Computed values

Crystal, Space group, Functional, Remark, Formation enthalpy [eV atom⁻¹]
B3In2P2Sb3, "Imm2, no. 44", r2SCAN+SOC, doubtful: it includes the strain energy of another functional's geometry, 0.21